First-principles data

Formula, Space group, Method, Lowest polar transverse optical phonon frequency ωTO [1/cm]
Sr3Fe2O5, "Immm, no. 71", derived from displacements and Berry phases for the dielectric response (r2SCAN), 105
GdVO4, I41/amd, derived from displacements and Berry phases for the dielectric response (r2SCAN+U), 172